First-principles data

According to PBEsol, Cs2ThCl6 (cesium thorium chloride) [Fm-3m, #225] has a mass per unit volume of 3.86 g/cm^3.

At the r²SCAN+rVV10 level, ordered Sr0.5Ca0.5PtP [P-3m1, #164] shows a mass per unit volume of 7.75 g/cm^3, an energy relative to competing phases of 26 meV atom⁻¹, an E_coh per atom of 5.15 eV atom⁻¹ and a density of states at the Fermi level of 0.48 per eV per atom.

At the r²SCAN level, ordered Mg0.8Zn0.2PtGe [Pnma, #62] shows a mass per unit volume of 9.81 g/cm^3, an energy relative to competing phases of 59 meV atom⁻¹, an E_coh per atom of 4.29 eV atom⁻¹ and a density of states at the Fermi level of 0.28 per eV per atom.

At the r²SCAN+rVV10 level, ordered Cs2Te0.5S2.5 [P1, #1] shows a mass per unit volume of 3.94 g/cm^3, an energy relative to competing phases of 1 meV atom⁻¹ and an E_coh per atom of 3.13 eV atom⁻¹.

At the r²SCAN level, LiAlW2N4 (lithium aluminum tungsten nitride) [P-3m1, #164] shows a mass per unit volume of 10.25 g/cm^3 and an E_coh per atom of 5.95 eV atom⁻¹.

According to r²SCAN, ZrNi3H4 (zirconium nickel hydride) [P-43m, #215] has a mass per unit volume of 6.88 g/cm^3, an energy relative to competing phases of 123 meV atom⁻¹ and an E_coh per atom of 3.81 eV atom⁻¹.

At the r²SCAN+rVV10 level, In3Se3Br [P3m1, #156] shows a mass per unit volume of 5.16 g/cm^3, an energy relative to competing phases of 28 meV atom⁻¹ and an E_coh per atom of 3.21 eV atom⁻¹.

At the r²SCAN+rVV10 level, CaPbTi2O6 (calcium lead titanium oxide) [R3, #146] shows a mass per unit volume of 6.18 g/cm^3, an energy relative to competing phases of 28 meV atom⁻¹ and an E_coh per atom of 6.25 eV atom⁻¹.